- OH-terminated amorphous Al2O3 (7.2 OH nm⁻²), reaction C7H18NO3Si* + H* → C7H19NO3Si at a full inhibitor layer of (3-aminopropyl)triethoxysilane (bound by APTES + H* → SiC7H18NO2* + C2H6O; 0.9 per nm²), cell footprint 1.11 nm²: transition-state theory on r2SCAN+rVV10 (remark: this method missed its lab check on layers' densities and losses; one patch of a glass that a learned potential made; the slab has a lower form) log10 of the net rate per site in s⁻¹ at 150 °C, for this reaction in the absence of competing ones -9.5, log10 of the net rate per site in s⁻¹ at 250 °C, for this reaction in the absence of competing ones -3.7, log10 of the net rate per site in s⁻¹ at 350 °C, for this reaction in the absence of competing ones 0.3, log10 of the net rate per site in s⁻¹ at 450 °C, for this reaction in the absence of competing ones 3.1
- methylated amorphous SiO2 (a model of SiOCH), with 2.8 Si-CH3 and 1.4 OH per nm², carrying the product of O-H* + Mo(NMe2)4 → O-Mo(NMe2)3* + HNMe2, reaction Mo(NMe2)3* + H2 → MoH(NMe2)2* + HNMe2, 1.45 nm² supercell, gas pressure 10 Pa: transition-state theory on optB88-vdW//r2SCAN+rVV10 (remark: not checked against measurements; a bond of the adsorbed molecule is much longer than in the gas; a structure isn't fully relaxed; one patch of a glass that a learned potential made; the reference surface isn't in its lowest form; the reference surface relaxed to a lower form; the slab may have a lower form) log10 of the net rate per site in s⁻¹ at 150 °C, for this reaction in the absence of competing ones -11.0, log10 of the net rate per site in s⁻¹ at 250 °C, for this reaction in the absence of competing ones -8.5, log10 of the net rate per site in s⁻¹ at 350 °C, for this reaction in the absence of competing ones -6.8, log10 of the net rate per site in s⁻¹ at 450 °C, for this reaction in the absence of competing ones -5.6
- W(110) (clean surface), reaction 2 SiC4H11O3* → SiC4H10O3* + C4H10 + SiH2O3* at a full inhibitor layer of butyltrihydroxysilane (bound by Si(nBu)(OH)3 → SiC4H11O3* + ½ H2; 5.4 per nm²), cell footprint 1.48 nm²: transition-state theory on rev-vdW-DF2//r2SCAN+rVV10 (remark: r2SCAN+rVV10 missed its lab check on layers' densities and losses; other bonds change too; the products may lie far above their lowest places; with estimated vibrations) log kb (base 10, backward reaction, s⁻¹) at 250 °C -11.0
- OH-terminated amorphous Ta2O5 (4.7 OH nm⁻²), reaction O-[C5H13O2Si]* + MoCl5 → O-MoCl4* + [C5H13O2Si]Cl at a full inhibitor layer of trimethoxy(propyl)silane (bound by Si(nPr)(OMe)3 + H* → SiC5H13O2* + CH4O; 1.6 per nm²), less one molecule per cell,, 1.27 nm² supercell, gas pressure 10 Pa: transition-state theory on HSE06-D3(BJ)//r2SCAN+rVV10 (remark: not checked against measurements; a higher saddle may lie on the way; from a constrained structure, not a true saddle; one patch of a glass that a learned potential made; the slab has a lower form; with estimated vibrations) decadic logarithm of the rate coefficient in s⁻¹ for reaction out of the adsorbed state at 400 °C -10.6
- pristine (100) surface of TiN, reaction C2H5S* → C2H5* + S* at a full inhibitor layer of diethyl sulfide (bound by Et2S → C2H5S* + C2H5*; 2.2 per nm²), cell footprint 1.78 nm²: transition-state theory on rev-vdW-DF2//r2SCAN+rVV10 (remark: r2SCAN+rVV10 missed its lab check on layers' densities and losses; the products may lie far above their lowest places; the reference surface relaxed to a lower form; with estimated vibrations) log kb (base 10, backward reaction, s⁻¹) at 250 °C 4.3
- bare Mo(110), reaction MoF6 → MoF4* + F* + F* at a full inhibitor layer of (dimethylamino)trimethylsilane (bound by SiMe3(NMe2) → SiC5H14N* + ½ H2; 2.0 per nm²), less one molecule per cell,, 1.54 nm² cell, gas at 10 Pa: transition-state theory on rev-vdW-DF2//r2SCAN+rVV10 (remark: not checked against measurements; from a constrained structure, not a true saddle; other bonds change too; with estimated vibrations) log10 of the net rate per site in s⁻¹ at 250 °C, for this reaction in the absence of competing ones 4.2, log10 of the net rate per site in s⁻¹ at 400 °C, for this reaction in the absence of competing ones 4.1, log10 of the net rate per site in s⁻¹ at 550 °C, for this reaction in the absence of competing ones 4.1
- OH-terminated amorphous HfO2 (6.7 OH nm⁻²), reaction O-H* + Y(MeCp)3 → O-Y(MeCp)2* + MeCpH (Y(MeCp)3 = tris(methylcyclopentadienyl)yttrium) at a full inhibitor layer of butanethiol (bound by BuSH + OH* → C4H9S* + H2O; 3.3 per nm²), less one molecule per cell,, 1.19 nm² supercell, gas pressure 10 Pa: transition-state theory on optB88-vdW//r2SCAN+rVV10 (remark: not checked against measurements; an unconfirmed saddle; one patch of a glass that a learned potential made; the separated products may be too high; with estimated vibrations) log10 of the net rate per site in s⁻¹ at 150 °C, for this reaction in the absence of competing ones 3.6, log10 of the net rate per site in s⁻¹ at 250 °C, for this reaction in the absence of competing ones 4.1, log10 of the net rate per site in s⁻¹ at 350 °C, for this reaction in the absence of competing ones 4.0
- Si0.5Ge0.5(100)-(2×1), with one H on each dimer atom, reaction PH2(tBu) → PH(tBu)* + H* (PH2(tBu) = (tert-butyl)phosphine), 1.22 nm² cell, gas at 10 Pa: transition-state theory on rev-vdW-DF2//r2SCAN+rVV10 (remark: this method missed its lab check on sticking probabilities; one random arrangement of the alloy; the product can fall back, so it assumes a further step that takes 1 s) log10 of the net rate per site in s⁻¹ at 150 °C, for this reaction in the absence of competing ones -9.1, log10 of the net rate per site in s⁻¹ at 250 °C, for this reaction in the absence of competing ones -9.9, log10 of the net rate per site in s⁻¹ at 350 °C, for this reaction in the absence of competing ones -10.5, log10 of the net rate per site in s⁻¹ at 450 °C, for this reaction in the absence of competing ones -10.8
- Cu(111) (clean surface), reaction SiH3(NSi2H6) → SiH2(NSi2H6)* + H* at a full inhibitor layer of aniline (bound by aniline → C6H6N* + ½ H2; 5.4 per nm²), less one molecule per cell,, cell footprint 1.48 nm²: r2SCAN+rVV10 (remark: not checked against measurements; an unconfirmed saddle; the top may be a constrained point on the way into the layer) apparent activation energy relative to the separated reactants -0.03 eV, ETS − EIS, with the adsorbed state as initial state (IS) 0.30 eV, shift of the transition-state energy by the inhibitor, inhibited less uninhibited surface, each at its best site 1.26 eV
- native-oxide model for ruthenium consisting of a disordered RuO2 layer on Ru(0001) with 3.8 OH per square nanometre, tetrakis(dimethylamido)hafnium adsorbed on a full inhibitor layer of bis(dimethylamino)dimethylsilane (bound by SiMe2(NMe2)2 + H* → SiC4H12N* + C2H7N; 1.9 per nm²), cell footprint 1.57 nm²: rev-vdW-DF2//r2SCAN+rVV10 (remark: not checked against measurements; a surface atom is drawn up, over an unknown barrier; includes a rearrangement of the surface; its electronic state is in doubt; one patch of a glass that a learned potential made) adsorption energy for molecular (undissociated) adsorption, negative if favourable -0.70 eV
- a-Si3N4 (F: 4.3 nm⁻², NH: 4.3 nm⁻²), reaction Hf(MeCp)2Me(OMe) → Hf(MeCp)2(OMe)* + Me* (opening one of the surface's Si-N bonds; Hf(MeCp)2Me(OMe) = methoxo(methyl)bis(methylcyclopentadienyl)hafnium), 1.16 nm² supercell, gas pressure 10 Pa: transition-state theory on r2SCAN+rVV10 (remark: this method missed its lab check on sticking probabilities; its edge-sharing tetrahedra may be unusually reactive; one patch of a glass that a learned potential made; the saddle may be that of another motion; the slab has a lower form; with estimated vibrations) base-10 logarithm of the Arrhenius A factor for reaction from the adsorbed precursor state in s⁻¹ at 250 °C 10.7, decadic logarithm of the rate coefficient in s⁻¹ for reaction out of the adsorbed state at 250 °C -1.6
- Co(0001) (clean surface), H2 adsorbed on a full inhibitor layer of ethanol (bound by EtOH → C2H5O* + ½ H2; 5.4 per nm²), cell footprint 1.47 nm²: r2SCAN+rVV10 (remark: a bond of the adsorbed molecule is much longer than in the gas) change in the cell's dipole moment on adsorption (positive if its positive end points outward) 0.01 e Å, ΔWF upon adsorption 0.00 eV, ΔZPE for adsorption 0.11 eV, harmonic adsorption entropy at 250 °C and 1 bar -118 J/(mol K)
- hydroxylated w-ZnO(0001) with 5.6 bridging OH nm⁻², reaction HfCl4 → HfCl3* + Cl* at a full inhibitor layer of butanethiol (bound by BuSH + OH* → C4H9S* + H2O; 5.5 per nm²), less one molecule per cell,, 1.44 nm² supercell, gas pressure 10 Pa: transition-state theory on HSE06-D3(BJ)//r2SCAN+rVV10 (remark: not checked against measurements; from a constrained structure, not a true saddle; the polar slab has an unscreened field; the top may be a constrained point on the way into the layer; the top of the way in, as none of the reaction's own was located; with estimated vibrations) decadic logarithm of the rate coefficient in s⁻¹ for reaction out of the adsorbed state at 250 °C 2.1
- clean distorted cubic-phase TaN(100), tetrakis(dimethylamido)hafnium adsorbed on a full inhibitor layer of bis(dimethylamino)dimethylsilane (bound by SiMe2(NMe2)2 → SiC4H12N* + C2H6N*; 1.3 per nm²), less one molecule per cell,, cell footprint 1.54 nm²: transition-state theory on r2SCAN+rVV10 (remark: not checked against measurements; its electronic state is in doubt; the ideal slab's distortion is peculiar to this cell; with estimated vibrations) molecular desorption activation energy from the local Arrhenius slope at 250 °C 3.75 eV, log10 of the pre-exponential factor for molecular desorption in s⁻¹ at 250 °C 25.6, lg(k_des/s⁻¹), molecular desorption, T = 150 °C -19.1, lg(k_des/s⁻¹), molecular desorption, T = 250 °C -10.5, lg(k_des/s⁻¹), molecular desorption, T = 350 °C -4.7
- wurtzite CoO(0001) with 5.7 bridging OH per nm² (a model of cobalt's native oxide), carrying the product of MoOF4 → MoOF3* + F*, reaction MoOF3* + H2 → MoHOF2* + HF, 1.40 nm² supercell, gas pressure 10 Pa: transition-state theory on r2SCAN+rVV10 (remark: not checked against measurements; a lower path may exist; a spin crossing wasn't calculated; the precursor's own reaction is doubtful; the products lie above the transition state; the saddle covers only part of the step) Arrhenius activation energy of the surface reaction starting from the adsorbed state at 250 °C 0.91 eV, base-10 logarithm of the Arrhenius A factor for reaction from the adsorbed precursor state in s⁻¹ at 250 °C 11.8, decadic logarithm of the rate coefficient in s⁻¹ for reaction out of the adsorbed state at 250 °C 3.1, log10 of the reaction probability per impingement at T = 250 °C -15.3
- Ru(0001) (clean surface), Co(CO)3(NO) adsorbed, cell footprint 1.01 nm²: r2SCAN+rVV10 adsorption energy for molecular (undissociated) adsorption, negative if favourable -4.16 eV
- amorphous WO3, OH coverage 4.1 nm⁻² (native WOx model), reaction C5H13O3Si* + H2O → C5H14O3Si + OH* at a full inhibitor layer of trimethoxy(propyl)silane (bound by Si(nPr)(OMe)3 + H* → SiC5H13O2* + CH4O; 2.0 per nm²), cell footprint 1.46 nm²: ωB97M-V//r2SCAN+rVV10 (remark: r2SCAN+rVV10 missed its lab check on layers' densities and losses; a higher saddle may lie on the way; one patch of a glass that a learned potential made) ETS − EIS, with the adsorbed state as initial state (IS) 1.60 eV, apparent activation energy relative to the separated reactants 1.28 eV
- Ir(111) (clean surface), reaction Hf(NMe2)4 → C8H23HfN4* + H* (by C-H scission; Hf(NMe2)4 = tetrakis(dimethylamido)hafnium) at a full inhibitor layer of aniline (bound by aniline → aniline*; 1.3 per nm²), less one molecule per cell,, cell footprint 1.59 nm²: optB88-vdW//r2SCAN+rVV10 (remark: not checked against measurements) apparent activation energy relative to the separated reactants -1.86 eV, ETS − EIS, with the adsorbed state as initial state (IS) 0.64 eV, shift of the transition-state energy by the inhibitor, inhibited less uninhibited surface, each at its best site 0.63 eV, reaction energy with the products still adsorbed, referenced to the separated reactants -2.74 eV
- Cu2O(100) with 5.6 bridging OH per nm² (a model of copper's native oxide), carrying the product of CoCp(CO)2 → C7H4CoO2* + H* (by C-H scission), reaction Co(CO)2(C5H4)* + H2 → Co(CO)(C5H4)(H2)* + CO (with the co-reactant's H-H bond parted), 1.43 nm² supercell, gas pressure 10 Pa: transition-state theory on r2SCAN+rVV10 (remark: not checked against measurements; a higher saddle may lie on the way; a spin crossing wasn't calculated; an approximate top, which may be no true saddle; its electronic state is in doubt; the precursor's own reaction is doubtful; with estimated vibrations) Arrhenius activation energy of the surface reaction starting from the adsorbed state at 250 °C 1.72 eV, base-10 logarithm of the Arrhenius A factor for reaction from the adsorbed precursor state in s⁻¹ at 250 °C 12.1, decadic logarithm of the rate coefficient in s⁻¹ for reaction out of the adsorbed state at 250 °C -4.4, log kb (base 10, backward reaction, s⁻¹) at 250 °C 3.8, log10 of the reaction probability per impingement at T = 250 °C -17.5
- hydroxyl-covered hexagonal La2O3(0001) (OH coverage 10.0 nm⁻²), reaction Hf(NMe2)4 → Hf(NMe2)3* + NMe2* (Hf(NMe2)4 = tetrakis(dimethylamido)hafnium), cell footprint 1.20 nm²: ωB97M-V//r2SCAN+rVV10 (remark: not checked against measurements; the slab has a lower form; the surface has many forms, and lower ones may exist) reaction energy with the products still adsorbed, referenced to the separated reactants -1.44 eV
- bare Si-Co-Si-terminated CoSi2(111) surface, HfCl4 adsorbed on a full inhibitor layer of aniline (bound by aniline → C6H6N* + H*; 3.6 per nm²), 1.10 nm² supercell, gas pressure 10 Pa: transition-state theory on r2SCAN+rVV10 (remark: not checked against measurements; with estimated vibrations) log10 of the fractional coverage of physisorbed or chemisorbed intact molecules in equilibrium with the gas at 250 °C, not counting reactions -7.2
- bare Rh(111), reaction MoO2Cl2 → MoO2Cl* + Cl* at a full inhibitor layer of aniline (bound by aniline → C6H6N* + ½ H2; 3.0 per nm²), 0.99 nm² cell: r2SCAN+rVV10 (remark: r2SCAN+rVV10's magnetism here may be an artefact) transition-state Bader charge of the reacting Rh atom 0.22 e, transition-state Bader charge of the reacting Mo atom 2.46 e, transition-state Bader charge of the reacting Cl atom -0.59 e
- bare Cu(111) versus amorphous SiO2 with 4.1 OH per nm², initial uptake of bis(N,N'-diisopropylacetamidinato)manganese with no inhibitor, precursor at 10 Pa: transition-state theory on rev-vdW-DF2//r2SCAN+rVV10 (no better than guessing on published processes) (remark: this method missed its lab check on sticking probabilities; first steps on ideal surfaces, not a film's selectivity; one patch of a glass that a learned potential made; the limits are for a further step that takes 1 s or no time; the slab has a lower form; this approach missed its lab check on selectivity; uptake on Cu(111) may be too high; uptake on SiO2 may be too high) log10 uptake-rate ratio, Cu(111) over SiO2, at 350 °C (lower bound) -1.6, upper limit of the log10 uptake-rate ratio Cu(111)/SiO2 at 350 °C 0.0
- clean Mo(110) against amorphous HfO2 bearing 6.7 F/nm², initial uptake of MoOCl4 with no inhibitor, precursor pressure at the surface 10 Pa: transition-state theory on rev-vdW-DF2//r2SCAN+rVV10 (no better than guessing on published processes) (remark: this method missed its lab check on sticking probabilities; first steps on ideal surfaces, not a film's selectivity; one patch of a glass that a learned potential made; the slab has a lower form; this approach missed its lab check on selectivity; uptake on Mo(110) may be too high; uptake on fluorinated HfO2 may be too low) log10 of the uptake rate on Mo(110) over that on fluorinated HfO2 at 250 °C 3.3